Simulation summary

Compound & Symmetry & Method & Colour parameter L* & a* value & CIELAB yellow-blue coordinate b* & Chroma C* \\
\hline
tetragonal Au4MgCa2Si3 & P-4m2, #115 & r2SCAN meta-GGA & 76 & 0.00 & 4 & 4 \\
Ca3Rh3Zn & Cmcm & r2SCAN meta-GGA & 78 & 0.00 & 2 & 2 \\
Y2Cu2Zn & Immm & r2SCAN meta-GGA & 85 & -3 & 14 & 14 \\
EuMn7O12 & Im-3 & r2SCAN+U & 43 & -1 & -1 & 2 \\